Relaxed structures from a DFT study of the reaction H2O(g) + C2H5* → OH* + C2H6(g) (exchange with a surface group; the molecule's H atom bonds to the surface group's C atom, and the rest of the molecule stays on the surface) at a surface Al atom on otherwise clean AlN(11-20); a neighbouring N bears H

They can include metastable forms, forms that only their symmetry keeps from distorting, and reference structures, such as a clean host or a free molecule. Many lattices were held, and may come from another functional. Learned potentials proposed many of the starting structures, and made any amorphous part.

A slab (40 Al, 18 H, 40 N and 1 O atoms), relaxed in r2SCAN+rVV10 with the first 32 atoms held:
99
Lattice="10.7519 0 0 0 9.9456 0 0 0 25" pbc="T T F"
H 3.729 1.994 6
H 9.105 1.994 6
H 1.647 4.48 6
H 7.022 4.48 6
H 3.729 6.966 6
H 9.105 6.966 6
H 1.647 9.453 6
H 7.022 9.453 6
H 1.376 2.213 6.469
H 6.752 2.213 6.469
H 4 4.699 6.469
H 9.376 4.699 6.469
H 1.376 7.186 6.469
H 6.752 7.186 6.469
H 4 9.672 6.469
H 9.376 9.672 6.469
Al 0.896 0 7.3
Al 6.272 0 7.3
N 0.896 1.898 7.3
N 6.272 1.898 7.3
Al 4.48 2.486 7.3
Al 9.856 2.486 7.3
N 4.48 4.385 7.3
N 9.856 4.385 7.3
Al 0.896 4.973 7.3
Al 6.272 4.973 7.3
N 0.896 6.871 7.3
N 6.272 6.871 7.3
Al 4.48 7.459 7.3
Al 9.856 7.459 7.3
N 4.48 9.357 7.3
N 9.856 9.357 7.3
Al 3.559 0.02 8.844
Al 8.935 0.022 8.843
Al 1.816 2.51 8.844
Al 7.193 2.508 8.843
Al 3.561 5.002 8.845
Al 8.933 4.999 8.842
Al 1.818 7.481 8.849
Al 7.188 7.484 8.845
N 3.596 1.912 8.86
N 8.974 1.911 8.861
N 1.779 4.399 8.868
N 7.152 4.396 8.862
N 3.602 6.886 8.868
N 8.971 6.884 8.86
N 1.777 9.37 8.862
N 7.155 9.372 8.86
Al 0.885 0.015 10.394
Al 6.258 0.013 10.39
N 0.91 1.918 10.391
N 6.286 1.914 10.389
Al 4.492 2.491 10.387
Al 9.867 2.503 10.39
N 4.468 4.394 10.408
N 9.835 4.403 10.393
Al 0.877 4.994 10.393
Al 6.259 5 10.385
N 0.901 6.889 10.395
N 6.283 6.889 10.386
Al 4.488 7.483 10.426
Al 9.856 7.477 10.395
N 4.466 9.381 10.385
N 9.842 9.376 10.389
Al 3.546 5.027 11.939
N 7.17 9.367 11.948
Al 8.945 0.004 11.986
N 3.581 1.9 11.95
N 8.965 1.9 11.952
Al 1.801 2.487 11.989
Al 7.185 2.473 11.986
N 1.789 4.388 11.973
N 7.146 4.371 11.955
Al 8.931 4.981 11.986
N 3.587 6.887 11.96
N 8.938 6.876 11.957
Al 1.812 7.465 11.994
Al 7.141 7.476 12.002
N 1.786 9.362 11.958
Al 3.581 9.92 11.999
Al 0.739 0.107 13.318
Al 6.111 0.074 13.316
Al 4.634 2.48 13.324
Al 10.011 2.588 13.315
Al 0.705 5.088 13.309
Al 6.173 5.123 13.311
Al 9.99 7.575 13.311
N 0.899 1.879 13.485
N 6.29 1.861 13.483
N 4.494 4.316 13.503
N 9.832 4.355 13.477
N 0.873 6.853 13.483
N 6.232 6.871 13.474
N 9.851 9.344 13.48
N 4.475 9.353 13.486
Al 4.49 7.515 13.602
H 4.045 4.833 14.283
O 3.632 6.66 14.878
H 2.683 6.84 14.888
